compound & symmetry & system & method & remark & result \\
\hline
CuAl2 & I4/mcm, no. 140 & P randomly substituted for Al, concentration 9% on the aluminum sublattice, 6.2 per 100 sites overall & r2SCAN on PBEsol geometries & - & Fermi-level DOS per atom 0.28 states/(eV atom) \\
PdSi & Pnma, no. 62 & freestanding 1.12 nm (100) film, 16 atomic planes, both surfaces ending in Si 0.97 Å above the adjacent Pd plane as cut & PBEsol on rescaled r2SCAN geometries & - & Fermi-level DOS per atom 0.335 states/(eV atom) \\
W & Im-3m, no. 229 & Cu randomly substituted for W, 12.0 defects per 100 lattice sites & LDA on PBEsol geometries & - & Fermi-level DOS per atom 0.54 states/(eV atom) \\
TaP & I4_1md, no. 109 & freestanding 1.14 nm (001) film, 8 atomic planes, different top and bottom terminations (top: Ta), ordered array of 9 N adatoms per nm² on the upper surface & PBEsol on rescaled r2SCAN geometries & - & electronic density of states D(E_F) per atom of the conducting material 0.380 states/(eV atom) \\
NiSi & Pnma & randomly placed Sn atoms on Si sites, 12.0 per 100 lattice sites, or 24% of the Si sites & r2SCAN on PBEsol geometries & - & Fermi-level DOS per atom 0.28 states/(eV atom) \\
TiSi2 & Cmcm, no. 63 & freestanding nanowire (growth direction [001], diameter 0.78 nm), 12-atom Ti4Si8 repeat unit & PBEsol on rescaled r2SCAN geometries & - & Fermi-level DOS per atom 0.750 states/(eV atom) \\
Pt2Si & I4/mmm, no. 139 & freestanding nanowire (growth direction [110], diameter 0.92 nm), 24-atom Pt16Si8 repeat unit & RPBE on rescaled r2SCAN geometries & - & broadened density of states at the Fermi level (E_F in the band gap) 0.120 states/(eV atom) \\
Ta2Si & I4/mcm, no. 140 & freestanding 1.76 nm (101) film, 27 atomic planes, both surfaces ending in Ta 0.34 Å above the adjacent Si plane as cut & PBEsol + non-self-consistent spin-orbit coupling on rescaled r2SCAN geometries & - & Fermi-level DOS per atom 0.559 states/(eV atom) \\
Co & Fm-3m & free-standing 4 nm thick (111) film, 20 atomic layers & r2SCAN on rescaled PBEsol geometries & a lower magnetic state may have been missed & Fermi-level DOS per atom 0.623 states/(eV atom) \\
Al & Fm-3m, no. 225 & Br randomly substituted for Al, 5.8 defects per 100 lattice sites & LDA on PBEsol geometries & the lattice partly rebuilt itself on relaxing; a cell changed shape, which a film might not allow & Fermi-level DOS per atom 0.41 states/(eV atom) \\
Ni2Al3 & P-3m1 & free-standing 1.4 nm thick (11-20) film, 7 atomic layers & PBEsol on rescaled r2SCAN geometries & - & Fermi-level DOS per atom 0.402 states/(eV atom) \\
Ti & P63/mmc & free-standing 1.78 nm thick (10-11) film, 16 atomic layers, both faces Ti-terminated and cut 0.37 Å above the next layer & r²SCAN & magnetic here, unlike the bulk, perhaps spuriously; functionals differ widely on its moments & Fermi-level DOS per atom 0.613 states/(eV atom) \\
Ta2N & P-3m1, no. 164 & freestanding nanowire (growth direction [0001], diameter 1.02 nm), 30-atom Ta20N10 repeat unit & PBEsol on rescaled r2SCAN geometries & functionals differ widely on its moments & Fermi-level DOS per atom 0.863 states/(eV atom) \\
CoSi2 & Fm-3m, no. 225 & disorder due to antisite defects, LRO parameter η = 0.50 (η = 1 perfectly ordered, η = 0 random), spins initialized parallel & LDA on PBEsol geometries & the lattice partly rebuilt itself on relaxing; a cell changed shape, which a film might not allow; not fully relaxed & Fermi-level DOS per atom 0.43 states/(eV atom); per-atom energy increase over the pristine crystal 0.315 eV atom⁻¹ \\
IrSi & Pnma, no. 62 & freestanding nanowire (growth direction [100], diameter 0.81 nm), 20-atom Ir10Si10 repeat unit & RPBE on rescaled r2SCAN geometries & partly reconstructed from the ideal cut & broadened density of states at the Fermi level (E_F in the band gap) 0.330 states/(eV atom) \\
TaN & Fm-3m & free-standing 0.99 nm diameter [100] nanowire, 32 atoms per repeat, as Ta16N16 & RPBE on rescaled r2SCAN geometries & functionals differ widely on its moments & Fermi-level DOS per atom 0.677 states/(eV atom) \\
TiSi & Pnma, no. 62 & freestanding nanowire (growth direction [001], diameter 0.48 nm), 6-atom Ti3Si3 repeat unit & PBEsol on rescaled r2SCAN geometries & partly reconstructed from the ideal cut; functionals differ widely on its moments & broadened density of states at the Fermi level (E_F in the band gap) 0.727 states/(eV atom) \\
Ti3Al & P6_3/mmc, no. 194 & randomly located aluminum vacancy defects (V_Al), concentration 25% on the aluminum sublattice, 6.2 per 100 sites overall & PBEsol & the lattice partly rebuilt itself on relaxing; a cell changed shape, which a film might not allow; not fully relaxed & Fermi-level DOS per atom 1.2 states/(eV atom) \\
HfSi2 & Cmcm, no. 63 & freestanding 2.43 nm (010) film, 16 atomic planes, both surfaces ending in Si 2.10 Å above the adjacent Hf plane as cut & PBEsol + non-self-consistent spin-orbit coupling on rescaled r2SCAN geometries & - & Fermi-level DOS per atom 0.294 states/(eV atom) \\
Cu & Fm-3m, no. 225 & Pt randomly substituted for Cu, 12.0 defects per 100 lattice sites & r2SCAN on PBEsol geometries & - & Fermi-level DOS per atom 0.30 states/(eV atom) \\
Ru2Al3 & I4/mmm, no. 139 & freestanding nanowire (growth direction [110], diameter 1.09 nm), 30-atom Al18Ru12 repeat unit & PBEsol + non-self-consistent spin-orbit coupling on rescaled r2SCAN geometries & functionals differ widely on its moments; its moments gain little, and may vanish with more k-points & Fermi-level DOS per atom 0.548 states/(eV atom) \\
WC & P-6m2, no. 187 & freestanding 1.28 nm (0001) film, thickness 9 atomic layers, two W-terminated surfaces, plus an ordered top-side Cl adlayer, areal density 6.8 at./nm² & r²SCAN & - & electronic density of states D(E_F) per atom of the conducting material 0.233 states/(eV atom) \\
NbP & I4_1md, no. 109 & freestanding 1.84 nm (100) film, 11-layer slab & PBEsol + non-self-consistent spin-orbit coupling on rescaled r2SCAN geometries & functionals differ widely on its moments & Fermi-level DOS per atom 0.224 states/(eV atom) \\
Mo & Im-3m, no. 229 & Ta randomly substituted for Mo, 6.0 defects per 100 lattice sites & LDA on PBEsol geometries & - & Fermi-level DOS per atom 0.52 states/(eV atom) \\